Simulation summary

1. luzonite-type In0.75Ga0.25As (P-43m, no. 215): PET-OMat-S (machine-learned potential) E_form -0.2 eV per atom
2. TaMoCo2 (Cmmm): LDA E_form -0.1 eV per atom
3. Nb5V2Ni6 (R-3m): PBE E_form -0.2 eV per atom
4. trigonal Al8P2As3Sb3 (P3m1, no. 156): LDA (remark: doubtful: it includes the strain energy of another functional's geometry) E_form -0.3 eV per atom
5. hexagonal EuZnP (P6_3/mmc, no. 194): PBE+U E_form -0.7 eV per atom
6. orthorhombic LuSbO4 (P2_12_12, no. 18): WC (remark: doubtful: it includes the strain energy of another functional's geometry) E_form -2.4 eV per atom
7. trigonal HfVAlC (P3m1, no. 156), ordered, space group P3m1, 50% unlike pairs: optB88-vdW (remark: doubtful: it includes the strain energy of another functional's geometry) E_form -0.6 eV per atom
8. tetragonal EuPd2PAs (P4mm, no. 99): PBE E_form -0.8 eV per atom
9. orthorhombic Er6Co2In (Immm, no. 71): PBE E_form -0.3 eV per atom
10. rhombohedral RbBiF6 (R-3, no. 148): r²SCAN E_form -2.4 eV per atom
11. orthorhombic Pb3HfSn2S9 (Cmmm, no. 65): revTPSS (remark: doubtful: it includes the strain energy of another functional's geometry) E_form -0.5 eV per atom
12. orthorhombic HfNbTi2O8 (Cmmm, no. 65): PBE (remark: doubtful: it includes the strain energy of another functional's geometry) E_form -3.1 eV per atom
13. gamma′-Ni2Fe2N: PBE (remark: doubtful: it includes the strain energy of another functional's geometry) E_form 0.0 eV per atom
14. Zn7S4Se3 (R3m): PBEsol E_form -0.7 eV per atom
15. orthorhombic CoAgGe2 (Pmn2_1, no. 31): PBEsol E_form 0.1 eV per atom
16. Sn4TeS3Se4 (P3m1): PBEsol E_form -0.3 eV per atom